crystal; symmetry; functional; result
Al3 Au4 In1 Y2; #115; r²SCAN; "interband ε2 (0.5 eV) 60; interband ε2 (0.75 eV) 32; interband ε2 (1 eV) 19; interband ε2 (1.25 eV) 17; interband ε2 (1.5 eV) 19; interband ε2 (2 eV) 9.7"
trigonal platinum dibismuthide; #157; r²SCAN+rVV10; "unscreened plasma energy of free electrons 3.40 eV; least unscreened plasma energy over polarisations 3.05 eV; lowest plasmon 13.85 eV; plasmonic quality −ε1/ε2 at 633 nm 0.09; sunlight absorbed by an opaque piece 36 %; daylight through a 10 nm film 14 %"
Ba2 S1 Se3 Si1; #11; r²SCAN+rVV10; "electron density of states mass 1.5 m_e; effective density of conduction states at 300 K 4.6e+19 per cm³; distance to the next conduction band 0.15 eV; hole mass 0.64 m_e; hole density of states mass 2.2 m_e; effective density of valence states at 300 K 8.2e+19 per cm³"
C5H9NO6S; P-1; r²SCAN+rVV10; "energy above hull 127 meV/atom; cohesive energy 4.54 eV/atom; density 1.71 g/cm³"